DFT results

[PET-OMat-S (machine-learned potential)] monoclinic PbSnSSe(010) surface (Cm), film thickness 12.6 Å: specific surface energy = 0.18 J/m2
[PET-MAD-S 1.6 (machine-learned potential)] TiCu4 (Pnma), (100) surface, 8.9 Å film: specific surface energy = 1.95 J/m2
[WC] tetragonal Cs2RhF4Cl2(100) surface (I4/mmm), film thickness 3.5 Å (remark: doubtful: it includes the strain energy of another functional's geometry): specific surface energy = 0.20 J/m2
[PBEsol] monoclinic ordered InP0.4As0.6(100) surface (C2), film thickness 4.7 Å: specific surface energy = 0.92 J/m2
[r2SCAN+rVV10] hexagonal Sr2PdCuAs2(11-20) surface (P-6m2), film thickness 4.2 Å: specific surface energy = 1.11 J/m2
[r2SCAN] tetragonal Ti2TaBi(110) surface (P4/mmm), film thickness 7.4 Å: specific surface energy = 1.32 J/m2
[PET-MAD-S 1.6 (machine-learned potential)] Ti4GaC2Se (P-6m2), (11-20) surface, 4.7 Å film: specific surface energy = 2.23 J/m2
[HSE06] monoclinic CoPdNi(100) surface (C2/m), film thickness 5.3 Å (remark: doubtful: it includes the strain energy of another functional's geometry): specific surface energy = 1.30 J/m2
[r2SCAN] tetragonal ZrCuSiP(100) surface (P4/nmm), film thickness 3.6 Å: specific surface energy = 1.64 J/m2
[r2SCAN+SOC] rhombohedral Pd2AuSi4(10-11) surface (R-3m), film thickness 10.0 Å (remark: doubtful: it includes the strain energy of another functional's geometry): specific surface energy = 0.89 J/m2
[r2SCAN+SOC] rhombohedral Ba4Zn2In(10-11) surface (R-3m), film thickness 9.8 Å (remark: doubtful: it includes the strain energy of another functional's geometry): specific surface energy = 0.29 J/m2
[MACE-MPA-0 (machine-learned potential)] orthorhombic PdZn5(010) surface (Amm2), film thickness 4.2 Å: specific surface energy = 0.99 J/m2